Simulation summary

[r2SCAN meta-GGA] Au₃IrOF₄ (space group P-1, No. 2): formation energy = -0.96 eV/atom
[r2SCAN meta-GGA] SrBS3 (space group P-1), no spin: formation energy = -1.23 eV/atom
[r2SCAN meta-GGA] TbFe2Al2B (space group P4/mmm): average volume per atom = 14.7 A^3/atom
[HSE06 hybrid DFT] Cu₂Mg₅V₂O₁₂ (space group C2/m, No. 12): net magnetization = 0.00 Bohr magnetons per atom
[r2SCAN+rVV10] NaZnIn3Bi4 (space group P-43m), (221) surface: surface energy γ = 0.52 J/m^2
[r2SCAN meta-GGA] BaCaSn2Sb4 (space group I4/mmm): volumetric mass density = 6.06 g/cc, ΔE vs. competing phases = 224 meV atom⁻¹, cohesive energy = 3.01 eV/atom, N(EF) = 0.39 per eV per atom
[r2SCAN meta-GGA] MgCrN₂ (space group R-3m, No. 166): formation energy = -0.84 eV/atom
[r2SCAN+rVV10] HgReCl₆ (11-26) surface (space group P-31c, No. 163): surface energy γ = 0.22 J/m^2
[HSE06 hybrid DFT] zinc metasilicate (space group R-3, No. 148): computed lowest direct bandgap = 4.91 eV
[r2SCAN meta-GGA] CrHf₃N₃ (space group P4/mmm, No. 123): formation energy = -1.61 eV/atom
[r2SCAN+rVV10] MnAuNbS₄ (space group Imma, No. 74): average volume per atom = 19.7 A^3/atom
[r2SCAN meta-GGA] Cs₄AgAu₃ (space group Im-3m, No. 229): computed VBM–CBM gap = 0.42 eV